Computed values

| formula | symmetry | method | remark | enthalpy of formation [eV/atom] |
|---|---|---|---|---|
| MnRu5Ga4 | P4/mmm | optB86b-vdW | doubtful: it includes the strain energy of another functional's geometry | -0.23 |